Computed values

| crystal | space group | system | theory | remark | result |
|---|---|---|---|---|---|
| tetratin triphosphide | R-3m, No. 166 | r2SCAN lattice parameters and atomic positions | HSE06 + Boltzmann transport with a constant relaxation time | the same calculation in r2SCAN missed its lab check on Hall coefficients for a constant mean free path; the mean Hall coefficient's sign depends on the scattering that is assumed | weak-field ordinary Hall coefficient at 295 K with the magnetic field along the a axis -1.59 ×10⁻¹⁰ m³/C; ordinary part of the weak-field Hall coefficient at 295 K for H//c (RH < 0 if electron-like) -3.65 ×10⁻¹⁰ m³/C; 295 K ordinary Hall coeff. (low field, avg. over directions, − for electrons, + for holes) -2.28 ×10⁻¹⁰ m³/C |
| lutetium dodecaboride | Fm-3m, No. 225 | r2SCAN lattice parameters and atomic positions | r2SCAN + Boltzmann transport with a constant relaxation time | this method missed its lab check on Hall coefficients for a constant mean free path | ordinary Hall coefficient R0 in the weak-field limit at 295 K (negative for electron-like carriers) -4.45 ×10⁻¹⁰ m³/C |
| calcium digermanide | P63mc, No. 186 | r2SCAN lattice parameters and atomic positions | PBEsol + Boltzmann transport with a constant relaxation time | the same calculation in r2SCAN missed its lab check on Hall coefficients for a constant mean free path; the mean Hall coefficient's sign depends on the scattering that is assumed | weak-field ordinary Hall coefficient at 295 K with the magnetic field along the a axis 15.6 ×10⁻¹⁰ m³/C; ordinary part of the weak-field Hall coefficient at 295 K for H//c (RH < 0 if electron-like) -25.5 ×10⁻¹⁰ m³/C; 295 K ordinary Hall coeff. (low field, avg. over directions, − for electrons, + for holes) 1.92 ×10⁻¹⁰ m³/C |
| Sn3GaZr5 | P63/mcm, No. 193 | r2SCAN lattice parameters and atomic positions | LAK + Boltzmann transport with a constant relaxation time | the same calculation in r2SCAN missed its lab check on Hall coefficients for a constant mean free path; the mean Hall coefficient's sign depends on the scattering that is assumed; may not be converged; so anisotropic that a polycrystal's value can lie far from the mean | weak-field ordinary Hall coefficient at 295 K with the magnetic field along the a axis 0.074 ×10⁻¹⁰ m³/C; ordinary part of the weak-field Hall coefficient at 295 K for H//c (RH < 0 if electron-like) 2.61 ×10⁻¹⁰ m³/C; 295 K ordinary Hall coeff. (low field, avg. over directions, − for electrons, + for holes) 0.920 ×10⁻¹⁰ m³/C |
| Cu4Pd | P42/m, No. 84 | r2SCAN lattice parameters and atomic positions | PBEsol + Boltzmann transport with a constant relaxation time | the same calculation in r2SCAN missed its lab check on Hall coefficients for a constant mean free path | weak-field ordinary Hall coefficient at 295 K with the magnetic field along the a axis -1.29 ×10⁻¹⁰ m³/C; ordinary part of the weak-field Hall coefficient at 295 K for H//c (RH < 0 if electron-like) 0.417 ×10⁻¹⁰ m³/C; 295 K ordinary Hall coeff. (low field, avg. over directions, − for electrons, + for holes) -0.718 ×10⁻¹⁰ m³/C |
| RhY2Si3 | P63/mmc, No. 194 | r2SCAN lattice parameters and atomic positions | r2SCAN with spin–orbit coupling + Boltzmann transport with a constant mean free path | the same calculation in r2SCAN missed its lab check | weak-field ordinary Hall coefficient at 295 K with the magnetic field along the a axis 1.21 ×10⁻¹⁰ m³/C; ordinary part of the weak-field Hall coefficient at 295 K for H//c (RH < 0 if electron-like) 20.9 ×10⁻¹⁰ m³/C; 295 K ordinary Hall coeff. (low field, avg. over directions, − for electrons, + for holes) 7.78 ×10⁻¹⁰ m³/C |
| PtBaSi3 | I4mm, No. 107 | r2SCAN lattice parameters and atomic positions | LAK + Boltzmann transport with a constant relaxation time | the same calculation in r2SCAN missed its lab check on Hall coefficients for a constant mean free path | weak-field ordinary Hall coefficient at 295 K with the magnetic field along the a axis 1.86 ×10⁻¹⁰ m³/C; ordinary part of the weak-field Hall coefficient at 295 K for H//c (RH < 0 if electron-like) 4.90 ×10⁻¹⁰ m³/C; 295 K ordinary Hall coeff. (low field, avg. over directions, − for electrons, + for holes) 2.87 ×10⁻¹⁰ m³/C |
| Sn3Zr5C | P63/mcm, No. 193 | r2SCAN lattice parameters and atomic positions | PBEsol + Boltzmann transport with a constant relaxation time | the same calculation in r2SCAN missed its lab check on Hall coefficients for a constant mean free path; so anisotropic that a polycrystal's value can lie far from the mean | weak-field ordinary Hall coefficient at 295 K with the magnetic field along the a axis -3.75 ×10⁻¹⁰ m³/C; ordinary part of the weak-field Hall coefficient at 295 K for H//c (RH < 0 if electron-like) -10.7 ×10⁻¹⁰ m³/C; 295 K ordinary Hall coeff. (low field, avg. over directions, − for electrons, + for holes) -6.08 ×10⁻¹⁰ m³/C |
| Al3NiY | Pnma, No. 62 | DFT-r2SCAN optimised structure, b0 < a0 < c0 | HSE06 + Boltzmann transport with a constant relaxation time | the same calculation in r2SCAN missed its lab check on Hall coefficients for a constant mean free path; a component's sign depends on the scattering that is assumed; so anisotropic that a polycrystal's value can lie far from the mean | weak-field ordinary Hall coefficient at 295 K with the magnetic field along the a axis 4.21 ×10⁻¹⁰ m³/C; 295 K ordinary Hall coeff. (low field, B along b, − for electrons, + for holes) 4.76 ×10⁻¹⁰ m³/C; ordinary part of the weak-field Hall coefficient at 295 K for H//c (RH < 0 if electron-like) 1.11 ×10⁻¹⁰ m³/C; 295 K ordinary Hall coeff. (low field, avg. over directions, − for electrons, + for holes) 3.36 ×10⁻¹⁰ m³/C |
| 1H-AlCaSi | - | r2SCAN lattice parameters and atomic positions | HSE06 + Boltzmann transport with a constant mean free path | the same calculation in r2SCAN missed its lab check; the mean Hall coefficient's sign depends on the scattering that is assumed | weak-field ordinary Hall coefficient at 295 K with the magnetic field along the a axis -0.284 ×10⁻¹⁰ m³/C; ordinary part of the weak-field Hall coefficient at 295 K for H//c (RH < 0 if electron-like) -1.86 ×10⁻¹⁰ m³/C; 295 K ordinary Hall coeff. (low field, avg. over directions, − for electrons, + for holes) -0.809 ×10⁻¹⁰ m³/C |
| Na2AuSn3 | P63/mmc | r2SCAN structure | r2SCAN + Boltzmann transport with a constant mean free path | this method missed its lab check; the mean Hall coefficient's sign depends on the scattering that is assumed; the bands' parts of the mean Hall coefficient nearly cancel, so unequal scattering could change even its sign | weak-field ordinary Hall coefficient at 295 K with the magnetic field along the a axis -15.2 ×10⁻¹⁰ m³/C; ordinary part of the weak-field Hall coefficient at 295 K for H//c (RH < 0 if electron-like) 9.90 ×10⁻¹⁰ m³/C; 295 K ordinary Hall coeff. (low field, avg. over directions, − for electrons, + for holes) -6.86 ×10⁻¹⁰ m³/C |
| BeHfSi | P63/mmc, No. 194 | r2SCAN lattice parameters and atomic positions | PBEsol + Boltzmann transport with a constant relaxation time | the same calculation in r2SCAN missed its lab check on Hall coefficients for a constant mean free path; a component's sign depends on the scattering that is assumed | weak-field ordinary Hall coefficient at 295 K with the magnetic field along the a axis -5.71 ×10⁻¹⁰ m³/C; ordinary part of the weak-field Hall coefficient at 295 K for H//c (RH < 0 if electron-like) -28.6 ×10⁻¹⁰ m³/C; 295 K ordinary Hall coeff. (low field, avg. over directions, − for electrons, + for holes) -13.3 ×10⁻¹⁰ m³/C |
| L12 Pt3Ga | Pm-3m | r2SCAN structure | r2SCAN + Boltzmann transport with a constant mean free path | this method missed its lab check; the lattice has imaginary phonons at 295 K in one or more functionals | ordinary Hall coefficient R0 in the weak-field limit at 295 K (negative for electron-like carriers) 2.24 ×10⁻¹⁰ m³/C |
| ZnSrSi | P63/mmc, No. 194 | r2SCAN lattice parameters and atomic positions | r2SCAN + Boltzmann transport with a constant relaxation time | this method missed its lab check on Hall coefficients for a constant mean free path; the mean Hall coefficient's sign depends on the scattering that is assumed; may not be converged; so anisotropic that a polycrystal's value can lie far from the mean | weak-field ordinary Hall coefficient at 295 K with the magnetic field along the a axis 30.3 ×10⁻¹⁰ m³/C; ordinary part of the weak-field Hall coefficient at 295 K for H//c (RH < 0 if electron-like) 87.9 ×10⁻¹⁰ m³/C; 295 K ordinary Hall coeff. (low field, avg. over directions, − for electrons, + for holes) 49.5 ×10⁻¹⁰ m³/C |
| B1 argentous fluoride | - | r2SCAN lattice parameters and atomic positions | PBEsol + Boltzmann transport with a constant mean free path | the same calculation in r2SCAN missed its lab check; it has a gap, or nearly one, in some functional, so may be no metal; the lattice has imaginary phonons at 295 K in one or more functionals | ordinary Hall coefficient R0 in the weak-field limit at 295 K (negative for electron-like carriers) 23.7 ×10⁻¹⁰ m³/C |
| Ni2YP2 | I4/mmm, No. 139 | r2SCAN lattice parameters and atomic positions | LAK + Boltzmann transport with a constant mean free path | the same calculation in r2SCAN missed its lab check | weak-field ordinary Hall coefficient at 295 K with the magnetic field along the a axis 2.70 ×10⁻¹⁰ m³/C; ordinary part of the weak-field Hall coefficient at 295 K for H//c (RH < 0 if electron-like) 3.33 ×10⁻¹⁰ m³/C; 295 K ordinary Hall coeff. (low field, avg. over directions, − for electrons, + for holes) 2.91 ×10⁻¹⁰ m³/C |